InGaZnO<sub>4</sub> in the amorphous state, O atom (bonded to 1 In and 2 Ga; 3.69 Å from the defect) at interstitial H (charge -1; as a hydroxyl; nearest metals Ga at 2.5 Å, Ga at 2.5 Å, Zn at 2.6 Å, Zn at 3.0 Å and In at 3.3 Å) / LAK on r2SCAN geometries (remark: such values missed their lab check; a learned potential made the glass; it may ionize in a larger cell; metals trap two of the electrons, and in HSE06 such forms are almost never as stable as charge +1; includes a lasting rearrangement of the glass; the sign means little, as η is near 1) / nuclear quadrupole coupling constant C_Q of ¹⁷O: -3.97 MHz